HfGaAlMgO6 in R3, #146
functional: r²SCAN
remark: doubtful
hole conductivity effective mass (directional harmonic mean): 2.756 m₀

ZnK2Cl2Br2 in I4/mmm, #139
functional: vdW-DF-cx
hole conductivity effective mass (directional harmonic mean): 1.748 m₀